Simulation summary

Compound & Symmetry & Method & Remark & Magnetization M [μB/atom] \\
\hline
GaZr$_{3}$Sn$_{3}$NbTe$_{4}$ & C2, monoclinic & r2SCAN meta-GGA & - & 0.0 \\
ScZrMnAl$_{3}$ & P6$_{3}$mc, hexagonal & r2SCAN meta-GGA & - & 0.0 \\
α-V2O5 & Pmmn & r2SCAN+D4 & - & 0.0 \\
W$_{9}$PoO$_{28}$(O$_{2}$) & P$\bar{1}$, triclinic & r2SCAN+U & - & 0.0 \\
BaCo$_{10}$As$_{6}$ & Pnma, orthorhombic & r2SCAN meta-GGA & - & 0.0 \\
NaInMo2O8 & I-4 & r2SCAN+rVV10 & - & 0.0 \\
CuCdZnTe3 & C2/m & r2SCAN+rVV10 & - & 0.0 \\
YInO$_{3}$ & Pnma, orthorhombic & r2SCAN meta-GGA & - & 0.0 \\
Zn$_{2}$O(CN$_{2}$) & P$\bar{4}$m2, tetragonal & r2SCAN meta-GGA & - & 0.0 \\
Nb$_{2}$TeBr$_{3}$ & C2/m, monoclinic & r2SCAN+D4 & - & 0.0 \\
eulytine (Bi$_{4}$Si$_{3}$O$_{12}$) & - & r2SCAN meta-GGA & - & 0.0 \\
Zn$_{2}$Ni$_{3}$O$_{8}$ & R$\bar{3}$m, rhombohedral & r2SCAN+U & - & 0.0 \\
ilmenite NaNbO$_{3}$ & - & HSE06 hybrid DFT & - & 0.0 \\
Ag$_{2}$BiCuAl$_{4}$O$_{12}$ & P$\bar{1}$, triclinic & r2SCAN meta-GGA & the magnetic order is undecided & 0.1 \\
Na$_{2}$Ge$_{2}$O$_{5}$ & Ima2, orthorhombic & r2SCAN meta-GGA & - & 0.0 \\
CoHf(BO3)2 & R-3 & HSE06 hybrid DFT & the magnetic order is undecided & 0.0 \\
Sr$_{8}$Bi$_{2}$Te$_{5}$ & I4/mmm, tetragonal & r2SCAN+rVV10 & - & 0.0 \\
LaTi$_{3}$NbN$_{5}$ & Cmc2$_{1}$, orthorhombic & r2SCAN meta-GGA & - & 0.0 \\
Rh$_{7}$In$_{3}$Sn$_{6}$ & P$\bar{3}$1m, trigonal & r2SCAN meta-GGA & - & 0.0 \\
TiTa2C3 & Immm & r2SCAN meta-GGA & - & 0.0 \\
Cu2Ti3O8 & C2/m & r2SCAN+U+rVV10 & - & 0.0 \\
BaLaPt$_{2}$Si$_{6}$ & P4mm, tetragonal & r2SCAN meta-GGA & - & 0.0 \\
Ti3V3C5 & Cm & r2SCAN meta-GGA & - & 0.0 \\
BaLa$_{11}$ & P$\bar{3}$m1, trigonal & DFT (PBEsol) & - & 0.0 \\
Ta$_{3}$RhGe$_{2}$C & Fd$\bar{3}$m, cubic & r2SCAN meta-GGA & - & 0.0 \\
AgRh$_{2}$Te$_{4}$ & C2/m, monoclinic & r2SCAN+rVV10 & - & 0.0 \\
Mn$_{3}$B & P4$_{2}$/n, tetragonal & r2SCAN meta-GGA & the magnetic order is undecided & 0.3 \\
Ta2VO6 & P42/mnm & PBE0 & - & 0.0 \\
Li16Zn8Al16Se37S2 & P1 & r2SCAN+rVV10 & - & 0.0 \\
RbTaMoSeS$_{3}$ & Pmm2, orthorhombic & r2SCAN+rVV10 & - & 0.0 \\
ordered Ba$_{0.5}$Sr$_{1.5}$TiO$_{4}$ & P4mm, tetragonal & HSE06 hybrid DFT & - & 0.0 \\
InBF$_{4}$ & Pnma, orthorhombic & r2SCAN meta-GGA & - & 0.0 \\